DFT results

| compound | space group | method | result | experiment |
|---|---|---|---|---|
| ScZr2Pt2 | I4/mmm | r²SCAN | density 10.78 g cm⁻³; energy relative to competing phases 86 meV/atom; atomisation energy per atom 6.34 eV per atom; electronic DOS g(E$_{F}$) 0.53 per eV per atom | - |
| tetragonal WZn$_{3}$As$_{4}$ | I-42m | r²SCAN+rVV10 | density 6.29 g cm⁻³; atomisation energy per atom 3.16 eV per atom; electronic DOS g(E$_{F}$) 0.133 per eV per atom | - |
| Ni4CdGa3Bi | P4/nmm | GGA-PBEsol | density 9.67 g cm⁻³; energy relative to competing phases 75 meV/atom; electronic DOS g(E$_{F}$) 0.42 per eV per atom | - |
| hexagonal Rh$_{5}$Ge$_{3}$ | P6$_{3}$/mcm | r²SCAN | density 10.29 g cm⁻³; energy relative to competing phases 101 meV/atom; atomisation energy per atom 5.25 eV per atom; electronic DOS g(E$_{F}$) 0.69 per eV per atom | Rh5Ge3 (Pbam): density = 11 g/cm³ (calculated from X-ray cell) |
| monoclinic CoNi$_{2}$Bi$_{2}$S$_{2}$ | C2/m | r²SCAN+rVV10 | density 8.76 g cm⁻³; energy relative to competing phases 46 meV/atom; atomisation energy per atom 4.00 eV per atom; electronic DOS g(E$_{F}$) 0.35 per eV per atom | - |
| InZn₂HgNaTe₅ | P2₁2₁2₁, no. 19 | r²SCAN+rVV10 | density 6.02 g cm⁻³; atomisation energy per atom 2.55 eV per atom | - |
| YbPtInGa | Pnma | r²SCAN | density 11.31 g cm⁻³; atomisation energy per atom 4.11 eV per atom; electronic DOS g(E$_{F}$) 0.83 per eV per atom | - |
| rhombohedral PbSn$_{2}$Te$_{4}$ | R-3m | r²SCAN+rVV10 | density 7.00 g cm⁻³; energy relative to competing phases 27 meV/atom; atomisation energy per atom 3.15 eV per atom; electronic DOS g(E$_{F}$) 0.45 per eV per atom | - |
| tetragonal Fe$_{2}$TeO$_{6}$ | P4$_{2}$/mnm | r²SCAN+rVV10 | density 5.80 g cm⁻³; energy relative to competing phases -72 meV/atom; atomisation energy per atom 4.76 eV per atom | - |
| cubic UHf$_{3}$C$_{4}$ | I-43m | r²SCAN | density 12.91 g cm⁻³; energy relative to competing phases 10 meV/atom; atomisation energy per atom 7.75 eV per atom; electronic DOS g(E$_{F}$) 0.28 per eV per atom | - |
| monoclinic Sc$_{3}$Hf$_{6}$Co$_{8}$ | P2/m | r²SCAN | density 10.12 g cm⁻³; energy relative to competing phases 49 meV/atom; atomisation energy per atom 5.51 eV per atom; electronic DOS g(E$_{F}$) 0.41 per eV per atom | - |
| RbGa3Te4 | Cm | r²SCAN+rVV10 | density 4.89 g cm⁻³; energy relative to competing phases 42 meV/atom; atomisation energy per atom 3.08 eV per atom | - |